compound; functional; remark; change in surface stress (Δf) [N/m]
(2/3 ML F + 1/3 ML N)/Si(111) under an applied strain of −1.2%; VASP (PBE); counted from the hydrogen-terminated face; 6.41